Ta(OH)2Br3 + H2O → Ta(OH)3Br2 + HBr protolysis transition state in the gas phase, step 1 of 2 on the singlet surface
functional: ωB97X-D3(BJ)
scissile Ta–Br bond distance: 3.52 Å
tantalum-bromine bond order from Mayer analysis for the bond that the reaction breaks: 0.22
scissile H–O bond distance: 1.02 Å
hydrogen-oxygen bond order from Mayer analysis for the bond that the reaction breaks: 0.80
d(Ta–O) for the bond formed by the reaction: 2.22 Å
Mayer bond order for the tantalum–oxygen bond established in the course of the reaction: 0.46

TaBr2Cl3 + HCl → TaBrCl4 + HBr protolysis transition state in the gas phase, on the singlet potential energy surface
functional: ωB97X-D3(BJ)
length of the Ta-Br bond being cleaved: 2.73 Å
Mayer bond order of the scissile tantalum–bromine bond: 0.58
length of the H-Cl bond being cleaved: 1.59 Å
Mayer bond order of the scissile hydrogen–chlorine bond: 0.41
r(Ta–Cl) for the bond being formed: 2.54 Å
MBO of the forming Ta–Cl bond: 0.63